{"formula": "Cd2Pb2S3Se", "sg": "Pmm2", "xc": "PET-MAD-S 1.6 (machine-learned potential)", "wavenumber of the lowest-lying optical phonon at the Brillouin zone centre (negative if imaginary) [1/cm]": -41.47}
{"formula": "Al3 Cu2 Nb1", "sg": "P4/mmm", "xc": "PET-OMAD-S (machine-learned potential)", "wavenumber of the lowest-lying optical phonon at the Brillouin zone centre (negative if imaginary) [1/cm]": 100.1}
{"formula": "FrBiN2", "sg": "Fd-3m", "case": "on the lattice of FrNbN2", "xc": "r2SCAN meta-GGA", "wavenumber of the lowest-lying optical phonon at the Brillouin zone centre (negative if imaginary) [1/cm]": -322.4}
{"formula": "Bi2 Cd1 Sr2", "sg": "Cmc2_1", "case": "with the lattice vectors of Sr2MgBi2", "xc": "r2SCAN meta-GGA", "wavenumber of the lowest-lying optical phonon at the Brillouin zone centre (negative if imaginary) [1/cm]": 41.33}
{"formula": "Li1 S1 Se1 Y1", "sg": "R3m", "xc": "PET-OMAD-S+D3(BJ) (machine-learned potential)", "wavenumber of the lowest-lying optical phonon at the Brillouin zone centre (negative if imaginary) [1/cm]": 145.7}
{"formula": "Hg1 Te2 Zn1", "sg": "P3m1", "xc": "SevenNet-l3i5 (machine-learned potential)", "wavenumber of the lowest-lying optical phonon at the Brillouin zone centre (negative if imaginary) [1/cm]": 19.10}
{"formula": "Ag2 As1 Cl6 K1", "sg": "R-3", "xc": "PET-MAD-S 1.6 (machine-learned potential)", "wavenumber of the lowest-lying optical phonon at the Brillouin zone centre (negative if imaginary) [1/cm]": 33.04}
{"formula": "Al2 As5 In5 Sb2", "sg": "R3m", "xc": "r2SCAN meta-GGA", "wavenumber of the lowest-lying optical phonon at the Brillouin zone centre (negative if imaginary) [1/cm]": 24.77, "directionally averaged lattice thermal conductivity κ_L at 300 K [W/m-K]": 11.02, "lattice contribution to the thermal conductivity normal to the c axis at 300 K [W/m-K]": 12.92, "lattice thermal conductivity in the c direction at 300 K [W/m-K]": 7.223, "isotopically pure lattice thermal conductivity κ_pure at 300 K, averaged over x, y and z [W/m-K]": 11.06}
{"formula": "Ti2MoNi", "sg": "P4/mmm", "xc": "DFT (PBEsol)", "wavenumber of the lowest-lying optical phonon at the Brillouin zone centre (negative if imaginary) [1/cm]": 114.4}
{"formula": "Au2 Ba1 Mg1", "sg": "R-3m", "xc": "AM05", "wavenumber of the lowest-lying optical phonon at the Brillouin zone centre (negative if imaginary) [1/cm]": 71.13}
{"formula": "Bi3AsS3Te3", "sg": "Pm", "case": "on the lattice of Bi3SbS3Te3", "xc": "rVV10", "wavenumber of the lowest-lying optical phonon at the Brillouin zone centre (negative if imaginary) [1/cm]": -139.8}
{"formula": "hcp Hf", "case": "under biaxial strain of -0.5% in the (10-10) plane", "experiment": "unstrained Hf (P63/mmc): electron–phonon coupling constant 0.34 (empirical, from tunnelling, Tc and specific heat)", "xc": "DFT (PBEsol)", "wavenumber of the lowest-lying optical phonon at the Brillouin zone centre (negative if imaginary) [1/cm]": 79.21, "λ_e-ph": 0.416, "electronic mean free path ℓ at 300 K [nm]": 5.027}
{"formula": "Ba2 Mg2 S3 Se1", "sg": "Pmm2", "case": "uniaxially strained by -1% along [001]", "xc": "r2SCAN meta-GGA", "wavenumber of the lowest-lying optical phonon at the Brillouin zone centre (negative if imaginary) [1/cm]": 49.83, "direction-averaged optical dielectric constant": 4.726, "static refractive index n(0) averaged over directions": 2.174}
{"formula": "Cd1 Hg1 S1 Se1", "sg": "R3m", "xc": "DFT (PBEsol)", "wavenumber of the lowest-lying optical phonon at the Brillouin zone centre (negative if imaginary) [1/cm]": 22.06}
{"formula": "Ge2 Zr1", "sg": "Cmcm", "xc": "r2SCAN meta-GGA", "wavenumber of the lowest-lying optical phonon at the Brillouin zone centre (negative if imaginary) [1/cm]": 98.85}
{"formula": "Cd3 Te4 Zn1", "sg": "Amm2", "case": "uniaxially strained by -3% along [100]", "xc": "HSE06 hybrid DFT", "wavenumber of the lowest-lying optical phonon at the Brillouin zone centre (negative if imaginary) [1/cm]": 30.41}